First-principles data

| Crystal | Case | Theory | Remark | Enthalpy at 298 K relative to the separated reactants [kJ/mol] |
|---|---|---|---|---|
| intermediate complex in the ligand exchange Pt(CH2CHCH2)2 + Si2H6 → PtH(CH2CHCH2) + CH2CHCH2SiH2SiH3 in the gas phase | S = 0, its only reacting bonds being the original Pt–C and the newly formed Pt–H | r2SCAN-D4//ωB97X-D3(BJ) | not checked against measurements | -30.2 |
| the reactant complex of the gas-phase silylation ReCl5 + SiH2Cl2 → Re(SiHCl2)Cl4 + HCl | triplet | r2SCAN-D4//ωB97X-D3(BJ) (ωB97X-V for some structures) | not checked against measurements; strong spin-orbit coupling is left out | -11.6 |
| reactant complex of the gas-phase ligand exchange Mo((CH3)3CN)2Cl2 + Al(CH3)3 → Mo((CH3)3CN)2(CH3)Cl + Al(CH3)2Cl | 2S+1 = 1 | PW6B95-D3(BJ)//ωB97X-D3(BJ) | not checked against measurements | -88.2 |
| the product complex of the gas-phase abstraction Ni(tmeda)Cl2 + NH2 → Ni(CH3N(CH3)CH2CHN(CH3)CH3)Cl2 + NH3 | doublet; tmeda: tetramethylethylenediamine | ωB97M-V//ωB97X-D3(BJ) | not checked against measurements; spin-contaminated | -124.5 |
| the product complex of the gas-phase protolysis SiF2(NH2)2 + NH3 → SiF(NH2)3 + HF | singlet | PW6B95-D3(BJ)//ωB97X-D3(BJ) | not checked against measurements | 49.5 |
| initial complex of MoF5 with SiH2I2 on the gas-phase ligand-exchange pathway to MoF4I + SiH2FI | spin-1/2 state | PW6B95-D3(BJ)//ωB97X-D3(BJ) | not checked against measurements | -35.9 |
| reactant complex of the gas-phase oxidative addition RhCp + HBr → RhHCpBr | on the triplet surface | r2SCAN-D4//ωB97X-D3(BJ) | not checked against measurements | -76.7 |
| reactant complex of the gas-phase ligand exchange Cu(dmap)2 + Al(CH3)2Cl → Cu(dmap)Cl + Al(dmap)(CH3)2 | doublet; dmap: 1-dimethylamino-2-propoxide | PBE0-D3(BJ)//ωB97X-D3(BJ) | not checked against measurements | -189.6 |